CoP2 (P21/c), (010) surface, 11.1 Å film by DFT-PBE -> E_vac − E_CBM 5.03 eV
Al2PAs (P3m1, No. 156), (11-20) facet, film 4.0 angstroms in thickness by DFT-PBE -> E_vac − E_CBM 3.71 eV
SiO2, slab cut parallel to the (010) plane, around 9 angstroms thick, outermost oxygen swapped out for sulfur by DFT-HSE06 -> E_vac − E_CBM 4.55 eV
WMo3S8, two-dimensional structure by DFT-PBE -> E_vac − E_CBM 4.10 eV
Al2PSb (P3m1, No. 156), (11-20) facet, film 18.4 angstroms in thickness by DFT-r2SCAN -> E_vac − E_CBM 3.82 eV
PbC2O4 (P-1, No. 2), two-dimensional structure, 1-layer-thick film by rev-vdW-DF2 -> E_vac − E_CBM 3.07 eV
As2Te3, two-dimensional structure by rSCAN -> E_vac − E_CBM 4.26 eV
Mg2Ge3O8, slab cut parallel to the (100) plane, thickness t ≈ 10 Å (ordered-cell indices), Sn substitution at the outermost Mg sites by DFT (LDA) -> E_vac − E_CBM 2.99 eV
t-ZrO2, (100) facet, film 5.4 angstroms in thickness by DFT-PBEsol -> E_vac − E_CBM 2.17 eV; vs experiment: ZrO2 (phase not stated): electron affinity = 2.5 eV
NbNaSeS (P-6m2, No. 187), (11-20) facet, film 6.8 angstroms in thickness by DFT-PBE -> E_vac − E_CBM 3.03 eV
BiSnSbTe4 (C2/m, No. 12), two-dimensional structure, 2-layer slab by rVV10 -> E_vac − E_CBM 4.61 eV
orthorhombic SnCd2O4, (010) facet, film 9.9 angstroms in thickness by HSE06@PBE -> E_vac − E_CBM 5.12 eV